When the reaction [C5H7O2]* + Hf(MeCp)2Me2 → Me* + [C5H7O2]Hf(MeCp)2Me* (Hf(MeCp)2Me2 = dimethylbis(methylcyclopentadienyl)hafnium) at a full inhibitor layer of acetylacetone (enol) (bound by Hacac + OH* → C5H7O2* + H2O; 3.3 per nm²), less one molecule per cell, on a-HfO₂ with a surface OH coverage of 6.7 per nm² (lateral cell area 1.19 nm², under 10 Pa of gas) is calculated with transition-state theory on HSE06-D3(BJ)//r²SCAN+rVV10 (remark: not checked against measurements; an unconfirmed saddle; one patch of a glass that a learned potential made; with estimated vibrations), the log k (base 10, k in s⁻¹) for the surface reaction from the adsorbed state at 250 °C is -8.9.

When the reaction O-H* + WOCl4 → O-WOCl3* + HCl at a full inhibitor layer of aniline (bound by aniline + OH* → C6H6N* + H2O; 4.5 per nm²) on a-Al₂O₃ with a surface OH coverage of 7.2 per nm² (lateral cell area 1.11 nm², under 10 Pa of gas) is calculated with transition-state theory on HSE06-D3(BJ)//r²SCAN+rVV10 (remark: not checked against measurements; from a constrained structure, not a true saddle; its electronic state is in doubt; one patch of a glass that a learned potential made; the slab has a lower form; with estimated vibrations), the log k (base 10, k in s⁻¹) for the surface reaction from the adsorbed state at 400 °C is -16.2.

When the reaction O-H* + Ta(NtBu)(NMe2)3 → O-Ta(NHtBu)(NMe2)3* (Ta(NtBu)(NMe2)3 = (tert-butylimido)tris(dimethylamido)tantalum) at a full inhibitor layer of (dimethylamino)trimethylsilane (bound by SiMe3(NMe2) + H* → SiC3H9* + C2H7N; 2.8 per nm²) on amorphous SiO2 with 4.1 OH per nm² (1.45 nm² cell, gas at 10 Pa) is calculated with transition-state theory on rev-vdW-DF2//r²SCAN+rVV10 (remark: not checked against measurements; one patch of a glass that a learned potential made; the slab has a lower form; with estimated vibrations), the log k (base 10, k in s⁻¹) for the surface reaction from the adsorbed state at 250 °C is -13.5.

We ran transition-state theory on optB88-vdW//r²SCAN+rVV10 on the reaction [C4H9S]* + Ru(C6H6)(chd) → [C4H9S]Ru(C6H6)* + chd (Ru(C6H6)(chd) = (benzene)(1,3-cyclohexadiene)ruthenium) at a full inhibitor layer of butanethiol (bound by BuSH → C4H9S* + ½ H2; 6.1 per nm²) on pristine Cu(111) (lateral cell area 1.48 nm², under 10 Pa of gas) (remark: not checked against measurements; from a constrained structure, not a true saddle; with estimated vibrations) and found that its log k (base 10, k in s⁻¹) for the surface reaction from the adsorbed state at 250 °C is -62.1.

When the reaction Mo(CO)6 → Mo(CO)5* + CO* at a full inhibitor layer of trimethoxy(phenyl)silane (bound by SiPh(OMe)3 → SiC8H11O2* + CH3O*; 1.1 per nm²) on clean (100)-oriented TiN surface (lateral cell area 1.78 nm², under 10 Pa of gas) is calculated with transition-state theory on rev-vdW-DF2//r²SCAN+rVV10 (remark: not checked against measurements; from a constrained structure, not a true saddle; with estimated vibrations), the log k (base 10, k in s⁻¹) for the surface reaction from the adsorbed state at 250 °C is 13.0, the lg(k_rev/s⁻¹), T = 250 °C is 8.3 and the log10 of forward reaction events per site per second at 250 °C, disregarding the reverse reaction is 4.1.

We ran transition-state theory on optB88-vdW//r²SCAN+rVV10 on the reaction Mo(CO)6 → Mo(CO)5* + CO* at a full inhibitor layer of 1-octanethiol (bound by OctSH → C8H17S* + ½ H2; 6.1 per nm²) on bare W(110) (1.48 nm² cell, gas at 10 Pa) (remark: not checked against measurements; from a constrained structure, not a true saddle; the inhibitors move aside, over an unknown barrier; the top may be a constrained point on the way into the layer; with estimated vibrations) and found that its log k (base 10, k in s⁻¹) for the surface reaction from the adsorbed state at 250 °C is -45.9.

We ran transition-state theory on rev-vdW-DF2//r²SCAN+rVV10 on the reaction [C8H17S]* + RuO4 → [C8H17S]ORuO3* at a full inhibitor layer of 1-octanethiol (bound by OctSH → C8H17S* + ½ H2; 5.7 per nm²) on pristine Ru(0001) (lateral cell area 1.57 nm², under 10 Pa of gas) (remark: not checked against measurements; from a constrained structure, not a true saddle; the adsorbed precursor is ionized, so this holds only at about one per cell; the top may be a constrained point on the way into the layer; with estimated vibrations) and found that its log k (base 10, k in s⁻¹) for the surface reaction from the adsorbed state at 250 °C is -0.6.